DFT-PBEsol predicts that NiPtGeO6 (space group Cm) has a m_h* (harmonic average over directions) of 2.799 m0.
LDA (VWN) gives K2ScH5 (space group P4/mmm) a m_h* (harmonic average over directions) of 2.533 m0.
rVV10 predicts that SrGa2H6 (space group R3m) (remark: doubtful) has a m_h* (harmonic average over directions) of 1.053 m0.
DFT (LDA) predicts that MgZn5Se6 (space group P3m1) has a m_h* (harmonic average over directions) of 0.304 m0.
optPBE-vdW gives Rb2NaZrOF5 (space group I4mm) (remark: doubtful) a m_h* (harmonic average over directions) of 4.025 m0.
DFT (LDA) predicts that zinc aluminum telluride (ZnAl2Te4) (space group I-4) has a m_h* (harmonic average over directions) of 0.273 m0.
DFT (LDA) predicts that ordered Mg0.75Cd0.25O (space group R-3m) (remark: doubtful) has a m_h* (harmonic average over directions) of 0.966 m0.
DFT-r2SCAN gives Li4ZnN2 (space group R-3m) a m_h* (harmonic average over directions) of 1.199 m0.